DFT results

1. ordered PdIn0.5Ga2.5 in Immm: r2SCAN Pd-site Vzz -4.45 ×10²¹ V/m², η of the EFG at Pd 0.60, Pd NQCC (absolute value) 71.0 MHz, highest Pd NQR frequency 20.1 MHz, In-site Vzz 21.8 ×10²¹ V/m², η of the EFG at In 0.24
2. CuRh3B2 in Ibam: r2SCAN Cu-site Vzz -2.76 ×10²¹ V/m², η of the EFG at Cu 0.11, Cu NQCC (absolute value) 14.7 MHz, highest Cu NQR frequency 7.34 MHz, B-site Vzz 0.10 ×10²¹ V/m², η of the EFG at B 0.07
3. SnZnLa in P63/mmc: r2SCAN La-site Vzz 2.07 ×10²¹ V/m², η of the EFG at La 0.00, La NQCC (absolute value) 10.3 MHz, highest La NQR frequency 2.21 MHz, Zn-site Vzz 1.92 ×10²¹ V/m², η of the EFG at Zn 0.00
4. ScRuRhAl in Pmmm: r2SCAN Sc-site Vzz -1.39 ×10²¹ V/m², η of the EFG at Sc 0.71, Sc NQCC (absolute value) 7.41 MHz, highest Sc NQR frequency 1.50 MHz, Ru-site Vzz 6.02 ×10²¹ V/m², η of the EFG at Ru 0.06
5. InLaBa2Te4 in P2/m: r²SCAN+rVV10 La-site Vzz -5.99 ×10²¹ V/m², η of the EFG at La 0.41, La NQCC (absolute value) 29.8 MHz, highest La NQR frequency 6.29 MHz, In-site Vzz 0.72 ×10²¹ V/m², η of the EFG at In 0.27
6. AuAgBr4 in C2/c: r²SCAN+rVV10 Ag-site Vzz -4.52 ×10²¹ V/m², η of the EFG at Ag 0.16
7. Zn11IrLa in C2/m: r2SCAN La-site Vzz -10.8 ×10²¹ V/m², η of the EFG at La 0.75, La NQCC (absolute value) 54.0 MHz, highest La NQR frequency 10.9 MHz
8. Tl2Mn2TiTe6 in C2/m: r²SCAN+rVV10 Ti-site Vzz 0.87 ×10²¹ V/m², η of the EFG at Ti 0.89, Ti NQCC (absolute value) 5.18 MHz, highest Ti NQR frequency 1.02 MHz